Simulation summary

We ran r2SCAN on an O vacancy near the interface of SiO2 on 4H-SiC, polar (0001)/(000-1) faces (depth 4.0 Å in a-SiO2 from interface 1, on Si-face 4H-SiC (0001), site with 2 Si bonds) (remark: one site in one model; one charge is only metastable; a nearby site is lower; a lower state of another sort isn't counted; the same calculation in HSE06 missed its lab check) and found that its (+2/+1) charge transition level above the VBM of 4H-SiC is -0.66 eV and its (+2/0) charge transition level above the VBM of 4H-SiC is -0.62 eV.